First-principles data

crystal; case; functional; remark; energy required for removal at the least strongly held site found, any ligands being taken from the surface [eV]
molybdenum (100) surface, bare before adsorption, with 2.5 × 10¹⁴ H atoms/cm² adsorbed; removal of one surface atom as Mo(g), surface unit cell of 0.79 nm²; RPBE//r²SCAN+rVV10; "not checked against measurements; an upper bound; r2SCAN+rVV10's magnetism here may be an artefact"; 6.13
copper (100) surface, bare before adsorption, with 23.7 × 10¹⁴ F atoms/cm² adsorbed; removal of one surface atom as CuF(g), surface unit cell of 1.01 nm²; RPBE//r²SCAN+rVV10; "not checked against measurements; a rebuilt layer, which a real surface needn't reach; an upper bound"; 1.78
niobium (110) surface, bare before adsorption, with 6.5 × 10¹⁴ O atoms/cm² adsorbed; removal of one surface atom as Nb(g), surface unit cell of 0.92 nm²; rev-vdW-DF2//r²SCAN+rVV10; "not checked against measurements; an upper bound"; 7.97
tungsten (110) surface, bare before adsorption, with 14.2 × 10¹⁴ Br atoms/cm² adsorbed; removal of one surface atom as WBr5(g), surface unit cell of 0.85 nm²; r²SCAN+rVV10; "not checked against measurements; a rebuilt layer, which a real surface needn't reach; an upper bound"; 0.37
rearranged form of hydroxylated hexagonal La2O3(0001), with OH, after replacing 5.0 OH per nm² by Br; removal of one surface atom as LaBr3(g), 1.20 nm² cell; r²SCAN+rVV10; "not checked against measurements; a rebuilt layer, which a real surface needn't reach; an upper bound"; 6.82
Cl adsorbed on clean diamond C(100)-2×1 with unbuckled dimers, 2.0 atoms/nm²; removal of one surface atom as CCl2(g), surface unit cell of 1.01 nm²; r²SCAN+rVV10; "not checked against measurements; an upper bound; its electronic state is in doubt; r2SCAN+rVV10's magnetism here may be an artefact"; 9.12
germanium (100)-(2×1) with a single hydrogen on each dimer atom, after 4.7 H per nm² are replaced by fluorine; removal of one surface atom as GeF4(g), surface unit cell of 1.28 nm²; rev-vdW-DF2//r²SCAN+rVV10; "not checked against measurements; an upper bound"; 3.04
Si(111) with each top Si singly capped by OH, 2.6 OH per nm² of which are replaced by F; removal of one surface atom as SiF(g), surface unit cell of 1.15 nm²; rev-vdW-DF2//r²SCAN+rVV10; "not checked against measurements; an upper bound"; 5.51
rutile SnO2(110) after hydroxylation to 4.7 terminal and 4.7 bridging OH per nm² and Br exchange of 4.7 OH per nm²; removal of one surface atom as SnBr4(g), surface unit cell of 1.29 nm²; HSE06//r²SCAN+rVV10; "not checked against measurements; an upper bound; sensitive to the slab's thickness"; 4.36
bare ZrN(100) surface; removal of one surface atom as Zr(g), surface unit cell of 0.84 nm²; rev-vdW-DF2//r²SCAN+rVV10; "not checked against measurements; an upper bound"; 9.48
hydroxylated MgO(111) with 3.3 of its 13.1 bridging OH groups per nm² replaced by Br; removal of one surface atom as MgBr2(g), surface unit cell of 0.92 nm²; r²SCAN+rVV10; "not checked against measurements; an upper bound"; 5.54
initially unpassivated GaAs(110) with fluorine adsorbed to an areal density of 1.5 atoms/nm²; removal of one surface atom as GaF(g), surface unit cell of 1.35 nm²; RPBE//r²SCAN+rVV10; "not checked against measurements; a rebuilt layer, which a real surface needn't reach; an upper bound"; 1.22
GaN(10-10), with one F on each top Ga and one H on each top N, after replacing 2.0 N per nm² by 3 F each; removal of one surface atom as GaF3(g), 0.99 nm² cell; RPBE//r²SCAN+rVV10; "not checked against measurements; a rebuilt layer, which a real surface needn't reach; an upper bound"; 0.64
initially bare 4H-SiC(11-20), after adsorbing 22.4 H per nm²; removal of one surface atom as SiH3(g), 1.07 nm² cell; RPBE//r²SCAN+rVV10; "not checked against measurements; a rebuilt layer, which a real surface needn't reach; an upper bound"; 2.72
amorphous Si2N2O with 1.7 NH2, 3.4 OH and 3.4 NH per nm², after adsorbing 5.1 HCl per nm²; removal of one surface atom as H2O(g), 1.18 nm² cell; RPBE//r²SCAN+rVV10; "not checked against measurements; a rebuilt layer, which a real surface needn't reach; an upper bound; one patch of a glass that a learned potential made; the starting surface has a lower form"; 1.57
iridium (100) surface, bare before adsorption, with 6.8 × 10¹⁴ O atoms/cm² adsorbed; removal of one surface atom as Ir(g), surface unit cell of 1.18 nm²; r²SCAN+rVV10; "not checked against measurements; an upper bound"; 8.62